Computed values

compound; system; method; remark; nuclear quadrupole coupling constant C_Q of ⁷¹Ga [MHz]
amorphous InGaZnO4 (a-InGaZnO4); "Ga atom (bonded to 5 O; 2.89 Å from the defect) at interstitial H (charge +1; as a hydroxyl; nearest metals Ga at 2.4 Å, Zn at 2.4 Å, Zn at 2.5 Å, Zn at 2.8 Å and Ga at 2.9 Å)"; HSE06 on r2SCAN geometries; "such values missed their lab check; a learned potential made the glass"; 12.5